With DFT-r2SCAN, we obtain for the Ba-Ca-Cd-Ag compound BaCaCd2Ag2 in P-3m1 an enthalpy of formation of -0.33 eV per atom.
Calculations on CdSnSeO6 in P312 with DFT-PBEsol yield an enthalpy of formation of -1.12 eV per atom.
With DFT-PBEsol, we obtain for BaAg2NbS4 (barium silver niobium sulfide) in I222 an enthalpy of formation of -0.87 eV per atom.
Calculations on Mo2S3Se in Pm with OFR2 (remark: doubtful: it includes the strain energy of another functional's geometry) yield an enthalpy of formation of -0.79 eV per atom.
With DFT-r2SCAN, we obtain for PbSi3Ge4 in P3m1 an enthalpy of formation of 0.16 eV per atom.
Calculations on Lu6N3S2O in C2/m with DFT (LDA) (remark: doubtful: it includes the strain energy of another functional's geometry) yield an enthalpy of formation of -2.28 eV per atom.
Calculations on InGa2BAs4 in Pmm2 with AM05 (remark: doubtful: it includes the strain energy of another functional's geometry) yield an enthalpy of formation of -0.05 eV per atom.
With r²SCAN+D3(BJ)-ATM, we obtain for Sr6Te5Se in C2/m an enthalpy of formation of -2.11 eV per atom.